DFT results

formula  space group  method  absolute value of the spin moment μS at the Co site (SOC included) [Bohr magnetons]
La2CoPtC  P4/mmm  r²SCAN  1.15